Computed values

rhombohedral Zn2ScGa3O8 (R-3m, rhombohedral) by PBEsol → ΔEf -2.12 eV per atom
Na3Ba3P2Sb (P-62m) by r2SCAN+D3(BJ) → mean atomic volume 30.0 Å³/atom
trigonal ordered In0.5Ga0.5Sb (P3m1, trigonal) by LDA → mean atomic volume 30.5 Å³/atom
orthorhombic In3SbTe2 (Immm, orthorhombic) by vdW-DF2 → mean atomic volume 34.6 Å³/atom
tetragonal Co5SbTe2 (I4/mmm, tetragonal) by r2SCAN+rVV10 → DOS within ~0.2 eV of EF 0.649 states/eV per atom, modulus of rigidity (Hill average) 39.08 GPa, Hill-averaged Young's modulus 95.08 GPa, C11 180.4 GPa, C12 24.93 GPa, C13 28.93 GPa
tetragonal La2AsSe (P4/mmm, tetragonal) by HSE06 → DOS within ~0.2 eV of EF 0.300 states/eV per atom, average Fermi velocity 8.295 10⁵ m/s
tetragonal CaAuSi (P4/nmm, tetragonal), at the lattice parameters of CaRhSi by LDA → DOS within ~0.2 eV of EF 0.521 states/eV per atom
tetragonal LaCoSi (P4/nmm, tetragonal), at the lattice parameters of YCoSi by SevenNet-0 (machine-learned potential) (remark: without LO-TO splitting) → ω_max(Γ) 370 cm⁻¹
tetragonal TiRu2RhAl2 (P4mm, tetragonal) by r2SCAN → DOS within ~0.2 eV of EF 0.312 states/eV per atom, unscreened plasma energy averaged over polarisation directions 4.620 eV, free-carrier plasma energy in the ab plane 4.660 eV, ωp ∥ c 4.540 eV, ρ × λ (directional average) 14.57 10⁻¹⁶ Ω m², (ρλ)_ab 15.20 10⁻¹⁶ Ω m²
Ni2AuGa (P4/mmm) by PBEsol (remark: doubtful: the average over energy may be far from the value at the Fermi level itself, and can even change the other way) → DOS within ~0.2 eV of EF 0.485 states/eV per atom
tetragonal Mn2CoZn (P4mm, tetragonal), P = 2.5 GPa by r2SCAN → DOS within ~0.2 eV of EF 0.803 states/eV per atom, average Fermi velocity 2.518 10⁵ m/s, spin polarization ratio near the Fermi energy -52.17 %, maximum atom-resolved spin moment 3.869 μB
monoclinic W3Si2Ge4 (C2, monoclinic) by r2SCAN → mean atomic volume 14.5 Å³/atom
Sn2O3 (P21/c), -1.5% biaxial strain in the (001) plane by PBEsol (remark: without LO-TO splitting) → ω_max(Γ) 635 cm⁻¹
ScPdCoIn (F-43m) by rSCAN → total magnetic moment per atom 0.30 μB per atom
CsK2Cl3 (P-3m1) by PBEsol → mean atomic volume 33.6 Å³/atom
anti-CdI2-type Ti2O (P-3m1, trigonal), uniaxial strain ∥ [1-100]: +2% by LDA → lowest zone-center optical phonon frequency (negative if imaginary) 153.8 cm⁻¹
IrCuIn4 (P4/mmm) by r2SCAN → DOS within ~0.2 eV of EF 0.459 states/eV per atom, unscreened plasma energy averaged over polarisation directions 6.826 eV, free-carrier plasma energy in the ab plane 6.996 eV, ωp ∥ c 6.471 eV, ρ × λ (directional average) 10.21 10⁻¹⁶ Ω m², (ρλ)_ab 9.789 10⁻¹⁶ Ω m²
rhombohedral ordered Cd0.25Zn0.75S0.25Te0.75 (R3m, rhombohedral) by LDA → Debye temperature ΘD from the average sound velocity 228.8 K
tetragonal TaRu2Al (I-4m2, tetragonal) by HSE06 (remark: without LO-TO splitting) → ω_max(Γ) 325 cm⁻¹
rhombohedral Pb3Nb2O8 (R-3m, rhombohedral), at the lattice parameters of Ba3Nb2O8 by GW (G₀W₀@HSE06) → calculated minimum direct energy gap 4.721 eV
CaMgCu (I4mm) by PBEsol → mean atomic volume 21.7 Å³/atom
NiAs-type BeTe by r2SCAN+D3(BJ) → mean atomic volume 18.9 Å³/atom
trigonal ordered Sn0.25Si0.75 (P-3m1, trigonal), ε = +4.5% along [0001], all other strain components zero by PBEsol → E_strain 22.65 meV per atom, uniaxial stress σ (positive in tension) 6.650 GPa
tetragonal HfAl2Mn3 (P4/mmm, tetragonal), +1.8% shear deformation between [100] and [001] by AM05 → DOS within ~0.2 eV of EF 1.054 states/eV per atom, spin polarization ratio near the Fermi energy -38.04 %, maximum atom-resolved spin moment 2.777 μB